Simulation summary

SnHg3Se4 (I-42m), Au substituting for Hg (site 2 of 2), 1 in 12 | PBEsol | calculated electronic gap between occupied and empty levels: 0.000 eV
In4NP3 (Pmm2, No. 25) | r2SCAN+D3(BJ) | calculated electronic gap between occupied and empty levels: 0.000 eV
kesterite Cu2GeTe4Zn, W on the Cu site (site 2 of 2), 1 in 8 | HSE06 (remark: doubtful: the moment doesn't fit the electron count, so bands are partly filled on this k-mesh) | calculated electronic gap between occupied and empty levels: 0.000 eV | total spin magnetic moment of the cell: 1.752 Bohr magnetons | largest local spin magnetic moment μ_spin: 1.374 Bohr magnetons
Pb7S8Sn (P4/mmm, No. 123), neutral antisite S on the Pb sublattice (site 4 of 4), 32-atom cell | PBEsol0 (remark: doubtful: the moment doesn't fit the electron count, so bands are partly filled on this k-mesh) | calculated electronic gap between occupied and empty levels: 0.000 eV | total spin magnetic moment of the cell: 2.737 Bohr magnetons | largest local spin magnetic moment μ_spin: 1.130 Bohr magnetons
zinc-blende ZnSe (F-43m), Sn substituting for Se, 1 in 16 | HSE06 | calculated electronic gap between occupied and empty levels: 0.000 eV
Pt2SSe5Sn (P3m1, No. 156), P on the S site, 1 in 4 | HSE06+D3(BJ) | calculated electronic gap between occupied and empty levels: 0.000 eV
Cd2Hg2Se3Te (R3m, No. 160), Br on the Te site, 1 in 4 | vdW-DF2 | calculated electronic gap between occupied and empty levels: 0.000 eV
TiS2 (titanium disulfide) (I41/amd, No. 141) | LDA+SOC | calculated electronic gap between occupied and empty levels: 0.000 eV
HgS3TeZn3 (R3m, No. 160), neutral vacant S site (site 1 of 3), 32-atom cell | OFR2 (remark: doubtful: the moment doesn't fit the electron count, so bands are partly filled on this k-mesh) | calculated electronic gap between occupied and empty levels: 0.000 eV
As2In7P2Sb3 (P1, No. 1) | MS0 | calculated electronic gap between occupied and empty levels: 0.000 eV
Al5GaN4P2 (Cm, No. 8), neutral antisite Al on the P sublattice (site 2 of 2), 24-atom cell | DD-r2SCANH | calculated electronic gap between occupied and empty levels: 0.000 eV
B3KO6Zn (P-1, No. 2), Bi on the Zn site, 1 in 4 | GW (G0W0 from r2SCAN) | calculated electronic gap between occupied and empty levels: 3.496 eV
ferroelectric LiNbO3 (R3c), P substituting for O, 1 in 24 | DD-r2SCANH | calculated electronic gap between occupied and empty levels: 2.532 eV | total spin magnetic moment of the cell: 1 Bohr magnetons | largest local spin magnetic moment μ_spin: 0.461 Bohr magnetons
In3AlSb4 (R3m), Cd substituting for In (site 3 of 3), 16.7% Cd | HSE06 | calculated electronic gap between occupied and empty levels: 0.000 eV
Pb6S2Se3Te (P-3m1, No. 164), Sb on the Pb site (site 1 of 3), 1 in 24 | HSE06 | calculated electronic gap between occupied and empty levels: 0.000 eV
CuHg2InS4 (Pmn21, No. 31), Si on the In site, 1 in 4 | r2SCAN+SOC | calculated electronic gap between occupied and empty levels: 0.000 eV
CdHg5S2Te4 (P3m1, No. 156), Se on the Te site (site 3 of 4), 1 in 12 | vdW-DF2 | calculated electronic gap between occupied and empty levels: 0.000 eV
BiSSbTe2 (P1, No. 1), neutral vacant Sb site (6-fold site), 30-atom cell | HSEsol | calculated electronic gap between occupied and empty levels: 0.000 eV | largest local spin magnetic moment μ_spin: 0.202 Bohr magnetons
Li2MnSiO4 (lithium manganese silicate) (Pmn21, No. 31), Bi on the Mn site, 1 in 4 | RS-DDH | calculated electronic gap between occupied and empty levels: 2.936 eV | total spin magnetic moment of the cell: 16 Bohr magnetons | largest local spin magnetic moment μ_spin: 4.321 Bohr magnetons
Cs2Sn2Cl5I (Amm2), Te substituting for Cl (site 1 of 3), 1 in 20 | SOGGA | calculated electronic gap between occupied and empty levels: 0.000 eV
Mo3Se4 (R-3, No. 148) | CAM-B3LYP | calculated electronic gap between occupied and empty levels: 2.373 eV
As2Ba2Ca2O (I4/mmm, No. 139), Ge on the As site, 1 in 10 | PBE0-1/3 | calculated electronic gap between occupied and empty levels: 1.665 eV | total spin magnetic moment of the cell: 1 Bohr magnetons | largest local spin magnetic moment μ_spin: 0.452 Bohr magnetons
As2Ga5Sb3 (I-4m2, No. 119) | PBEsol (remark: doubtful: it relaxed to a cell whose proportions differ from the given one's by over 8%) | calculated electronic gap between occupied and empty levels: 0.000 eV
Bi2S3Sb2 (R-3m, No. 166) | SCAN+rVV10 | calculated electronic gap between occupied and empty levels: 0.000 eV
ZrPtS3Te (P3m1), As substituting for S (site 3 of 3), 16.7% As | r2SCAN+SOC | calculated electronic gap between occupied and empty levels: 0.000 eV
Br4PdTl2 (P4/mmm, No. 123), neutral antisite Tl on the Pd sublattice, 28-atom cell | HSE06 | calculated electronic gap between occupied and empty levels: 0.766 eV | total spin magnetic moment of the cell: 1 Bohr magnetons | largest local spin magnetic moment μ_spin: 0.246 Bohr magnetons
AlAs8Ga7 (R3, No. 146), Si on the Ga site (site 3 of 3), 1 in 14 | PBEsol (remark: doubtful: the moment doesn't fit the electron count, so bands are partly filled on this k-mesh) | calculated electronic gap between occupied and empty levels: 0.000 eV
Cl2Li (P-1, No. 2), neutral vacant Cl site (1-fold site), 24-atom cell | PBE0 | calculated electronic gap between occupied and empty levels: 3.391 eV | total spin magnetic moment of the cell: 1 Bohr magnetons | largest local spin magnetic moment μ_spin: 0.497 Bohr magnetons
Ga3In5Sb8 (P1, No. 1), neutral vacant Sb site (site 8 of 8), 32-atom cell | HSE06 | calculated electronic gap between occupied and empty levels: 0.000 eV
HfPtSi (Pnma), Mn substituting for Si, 1 in 8 | N12-SX (remark: doubtful: the moment doesn't fit the electron count, so bands are partly filled on this k-mesh) | calculated electronic gap between occupied and empty levels: 0.000 eV | total spin magnetic moment of the cell: 3.499 Bohr magnetons | largest local spin magnetic moment μ_spin: 3.543 Bohr magnetons
Bi2Sb2Te3 (R-3m), As substituting for Bi, 1 in 8 | HISS | calculated electronic gap between occupied and empty levels: 0.069 eV
S5Se5Sn3Zr2 (P3m1, No. 156), Br on the S site (site 3 of 5), 1 in 15 | PBE0-1/3 | calculated electronic gap between occupied and empty levels: 0.000 eV